Q: What does DFT-r2SCAN give for a pair made of a substitutional fluorine impurity at the oxygen site and a substitutional germanium impurity at the silicon site (F(O)–Ge(Si)) in α-quartz silica (charge state -1) (remark: such values missed their lab check)?
A: The defect-induced change in the 1s binding energy of one oxygen atom 2.3 Å from the center of the defect (initial-state model, relative to the perfect crystal) is -1.37 eV, the defect-induced change in the 1s binding energy of one oxygen atom 2.6 Å from the center of the defect (initial-state model, relative to the perfect crystal) is -1.20 eV, the defect-induced change in the 1s binding energy of one oxygen atom 2.7 Å from the center of the defect (initial-state model, relative to the perfect crystal) is -1.43 eV, the initial-state chemical shift of the oxygen 1s binding energy, referenced to the perfect host, for the atom with the 3rd highest value among 3 distinct kinds located 2.8 Å from the centre of the defect is -1.50 eV, the initial-state ΔEB(O 1s) w.r.t. perfect crystal (one atom at r = 2.8 Å from defect center, 2nd highest value of 3 site types at this r) is -1.32 eV and the initial-state O 1s BE shift vs. pristine bulk (one atom at 2.8 Å from the defect center, highest-valued of 3 distinct environments there) is -1.24 eV.

Task: estimate the DFT-r2SCAN result for a substitutional lead impurity at the zinc site (Pb(Zn)) in wurtzite zinc oxide (charge state 0) (remark: such values missed their lab check).
Answer: ΔEB(O 1s) relative to the perfect crystal (initial state, mean of 3 atoms 2.3 Å from the defect centre) -0.17 eV, defect-induced change in the 1s binding energy of one oxygen atom 2.4 Å from the center of the defect (initial-state model, relative to the perfect crystal) -0.25 eV, defect-induced change in the 1s binding energy of one oxygen atom 3.3 Å from the center of the defect (initial-state model, relative to the perfect crystal) 0.16 eV and defect-induced change in the 1s binding energy of one oxygen atom 3.8 Å from the center of the defect (initial-state model, relative to the perfect crystal) 0.11 eV

Q: What does DFT-r2SCAN give for a pair made of a substitutional carbon impurity at the oxygen site and a substitutional silicon impurity at the hafnium site (C(O)–Si(Hf)) in monoclinic hafnium oxide (+2 charge state, on the oxygen site with 3 hafnium neighbors between 2.04 and 2.14 Å) (remark: such values missed their lab check)?
A: The ΔEB(O 1s) relative to the perfect crystal (initial state, mean of 2 atoms 3.1 Å from the defect centre) is 0.52 eV, the initial-state O 1s BE shift vs. pristine bulk (one atom at 3.4 Å from the defect center, lower-valued of 2 distinct environments there) is 0.30 eV, the O 1s BE(defective) − BE(pristine), initial state only, single atom, higher-valued of 2 kinds of site at 3.4 Å from the defect centre is 0.53 eV, the defect-induced change in the 1s binding energy of one oxygen atom 3.5 Å from the center of the defect (initial-state model, relative to the perfect crystal) is 0.74 eV, the defect-induced change in the 1s binding energy of one oxygen atom 4.2 Å from the center of the defect (initial-state model, relative to the perfect crystal) is 0.36 eV and the defect-induced change in the 1s binding energy of one oxygen atom 5.3 Å from the center of the defect (initial-state model, relative to the perfect crystal) is 0.66 eV.

Task: estimate the DFT-r2SCAN result for a pair made of a substitutional germanium impurity at the zirconium site and an oxygen monovacancy (Ge(Zr)–V(O)) in monoclinic zirconia (0 charge state, on the oxygen site with 3 zirconium neighbors between 2.05 and 2.16 Å) (remark: such values missed their lab check).
Answer: defect-induced change in the 1s binding energy of one oxygen atom 2.1 Å from the center of the defect (initial-state model, relative to the perfect crystal) 0.22 eV, defect-induced change in the 1s binding energy of one oxygen atom 2.3 Å from the center of the defect (initial-state model, relative to the perfect crystal) 0.09 eV, defect-induced change in the 1s binding energy of one oxygen atom 2.7 Å from the center of the defect (initial-state model, relative to the perfect crystal) -0.38 eV, defect-induced change in the 1s binding energy of one oxygen atom 2.8 Å from the center of the defect (initial-state model, relative to the perfect crystal) -0.56 eV, defect-induced change in the 1s binding energy of one oxygen atom 2.9 Å from the center of the defect (initial-state model, relative to the perfect crystal) 0.15 eV and initial-state O 1s BE shift vs. pristine bulk (one atom at 3.0 Å from the defect center, lower-valued of 2 distinct environments there) 0.12 eV

Task: estimate the DFT-r2SCAN result for a vacancy of O in InGaZnO4 (P2/m) (Ga and Zn ordered in rows, charge +2, on the O site with 1 Ga at 1.94 Å and 3 In at 2.21 to 2.23 Å) (remark: such values missed their lab check).
Answer: O 1s BE(defective) − BE(pristine), initial state only, 2-atom mean for the higher-valued of 2 kinds of site at 3.3 Å from the defect centre 0.64 eV, defect-induced change in the 1s binding energy of one oxygen atom 3.4 Å from the center of the defect (initial-state model, relative to the perfect crystal) 0.44 eV, defect-induced change in the 1s binding energy of one oxygen atom 3.5 Å from the center of the defect (initial-state model, relative to the perfect crystal) 0.44 eV, defect-induced change in the 1s binding energy of one oxygen atom 4.1 Å from the center of the defect (initial-state model, relative to the perfect crystal) 1.47 eV and ΔEB(O 1s) relative to the perfect crystal (initial state, mean of 2 atoms 5.2 Å from the defect centre) 0.91 eV

Task: estimate the DFT-r2SCAN result for interstitial H next to interstitial O in alpha-Al2O3 (R-3c) (charge +1) (remark: such values missed their lab check).
Answer: defect-induced change in the 1s binding energy of one oxygen atom 2.7 Å from the center of the defect (initial-state model, relative to the perfect crystal) 0.26 eV, defect-induced change in the 1s binding energy of one oxygen atom 2.8 Å from the center of the defect (initial-state model, relative to the perfect crystal) 0.53 eV, defect-induced change in the 1s binding energy of one oxygen atom 3.0 Å from the center of the defect (initial-state model, relative to the perfect crystal) 0.50 eV and defect-induced change in the 1s binding energy of one oxygen atom 3.5 Å from the center of the defect (initial-state model, relative to the perfect crystal) 0.71 eV

Q: What does DFT-r2SCAN give for a hydrogen interstitial defect (Hᵢ) in zircon-type hafnium silicate (charge state +1) (remark: such values missed their lab check)?
A: The defect-induced change in the 1s binding energy of one oxygen atom 1.0 Å from the center of the defect (initial-state model, relative to the perfect crystal) is 2.37 eV, the defect-induced change in the 1s binding energy of one oxygen atom 1.9 Å from the center of the defect (initial-state model, relative to the perfect crystal) is 0.59 eV, the ΔEB(O 1s) relative to the perfect crystal (initial state, mean of 2 atoms 2.3 Å from the defect centre) is 0.38 eV, the defect-induced change in the 1s binding energy of one oxygen atom 2.4 Å from the center of the defect (initial-state model, relative to the perfect crystal) is 0.31 eV, the defect-induced change in the 1s binding energy of one oxygen atom 2.5 Å from the center of the defect (initial-state model, relative to the perfect crystal) is 0.47 eV and the initial-state O 1s BE shift vs. pristine bulk (one atom at 2.9 Å from the defect center, lower-valued of 2 distinct environments there) is 0.36 eV.

Task: estimate the DFT-r2SCAN result for S on O's site next to interstitial H in β-Ga2O3 (C2/m) (charge +1, on the O site with 3 Ga at 1.84 to 1.94 Å) (remark: such values missed their lab check).
Answer: defect-induced change in the 1s binding energy of one oxygen atom 1.8 Å from the center of the defect (initial-state model, relative to the perfect crystal) 2.12 eV, defect-induced change in the 1s binding energy of one oxygen atom 2.6 Å from the center of the defect (initial-state model, relative to the perfect crystal) 0.34 eV, initial-state O 1s BE shift vs. pristine bulk (one atom at 2.7 Å from the defect center, lower-valued of 2 distinct environments there) 0.34 eV, O 1s BE(defective) − BE(pristine), initial state only, single atom, higher-valued of 2 kinds of site at 2.7 Å from the defect centre 0.48 eV, defect-induced change in the 1s binding energy of one oxygen atom 2.8 Å from the center of the defect (initial-state model, relative to the perfect crystal) 0.25 eV and defect-induced change in the 1s binding energy of one oxygen atom 3.3 Å from the center of the defect (initial-state model, relative to the perfect crystal) 0.38 eV

Q: What does DFT-r2SCAN give for interstitial O next to interstitial O in HfZrO4 (Pc) (polar orthorhombic phase, Hf and Zr in alternate (001) planes, charge 0, on the O site with 2 Zr at 2.04 to 2.16 Å and 1 Hf at 2.13 Å) (remark: such values missed their lab check)?
A: The ΔEB(O 1s) relative to the perfect crystal (initial state, mean of 2 atoms 1.4 Å from the defect centre) is 2.23 eV, the defect-induced change in the 1s binding energy of one oxygen atom 1.7 Å from the center of the defect (initial-state model, relative to the perfect crystal) is 2.24 eV, the initial-state O 1s BE shift vs. pristine bulk (one atom at 2.1 Å from the defect center, lower-valued of 2 distinct environments there) is -0.14 eV, the O 1s BE(defective) − BE(pristine), initial state only, single atom, higher-valued of 2 kinds of site at 2.1 Å from the defect centre is 2.05 eV, the defect-induced change in the 1s binding energy of one oxygen atom 3.0 Å from the center of the defect (initial-state model, relative to the perfect crystal) is 0.14 eV and the defect-induced change in the 1s binding energy of one oxygen atom 3.1 Å from the center of the defect (initial-state model, relative to the perfect crystal) is 0.15 eV.

Task: estimate the DFT-r2SCAN result for As on O's site in bixbyite In2O3 (Ia-3) (charge +1) (remark: such values missed their lab check).
Answer: defect-induced change in the 1s binding energy of one oxygen atom 1.9 Å from the center of the defect (initial-state model, relative to the perfect crystal) 1.31 eV, defect-induced change in the 1s binding energy of one oxygen atom 3.0 Å from the center of the defect (initial-state model, relative to the perfect crystal) 0.16 eV, ΔEB(O 1s) relative to the perfect crystal (initial state, mean of 2 atoms 3.1 Å from the defect centre) 0.15 eV, initial-state O 1s BE shift vs. pristine bulk (one atom at 3.4 Å from the defect center, lower-valued of 2 distinct environments there) 0.60 eV, O 1s BE(defective) − BE(pristine), initial state only, single atom, higher-valued of 2 kinds of site at 3.4 Å from the defect centre 0.68 eV and O 1s BE(defective) − BE(pristine), initial state only, 2-atom mean for the lower-valued of 2 kinds of site at 3.5 Å from the defect centre 0.36 eV

Task: estimate the DFT-r2SCAN result for a substitutional aluminum impurity at the germanium site (Al(Ge)) in rutile germanium dioxide (charge state -1) (remark: such values missed their lab check).
Answer: O 1s BE(defective) − BE(pristine), initial state only, 4-atom mean for the lower-valued of 2 kinds of site at 1.9 Å from the defect centre -0.93 eV, O 1s BE(defective) − BE(pristine), initial state only, 2-atom mean for the higher-valued of 2 kinds of site at 1.9 Å from the defect centre -0.81 eV, ΔEB(Ge 2p) relative to the perfect crystal (initial state, mean of 2 atoms 2.8 Å from the defect centre) -0.45 eV, ΔEB(O 1s) relative to the perfect crystal (initial state, mean of 4 atoms 3.4 Å from the defect centre) -0.30 eV and ΔEB(Ge 2p) relative to the perfect crystal (initial state, mean of 3 atoms 3.4 Å from the defect centre) -0.34 eV

Q: What does DFT-r2SCAN give for a pair made of an oxygen monovacancy and a hydrogen interstitial defect (V(O)–Hᵢ) in cubic yttrium oxide (Ia3̄) (charge state -1) (remark: such values missed their lab check)?
A: The ΔEB(O 1s) relative to the perfect crystal (initial state, mean of 2 atoms 1.8 Å from the defect centre) is -0.26 eV, the initial-state O 1s BE shift vs. pristine bulk (one atom at 3.2 Å from the defect center, lower-valued of 2 distinct environments there) is -0.39 eV, the O 1s BE(defective) − BE(pristine), initial state only, single atom, higher-valued of 2 kinds of site at 3.2 Å from the defect centre is -0.25 eV, the defect-induced change in the 1s binding energy of one oxygen atom 3.3 Å from the center of the defect (initial-state model, relative to the perfect crystal) is -0.20 eV, the defect-induced change in the 1s binding energy of one oxygen atom 4.0 Å from the center of the defect (initial-state model, relative to the perfect crystal) is -0.38 eV and the defect-induced change in the 1s binding energy of one oxygen atom 4.2 Å from the center of the defect (initial-state model, relative to the perfect crystal) is -0.38 eV.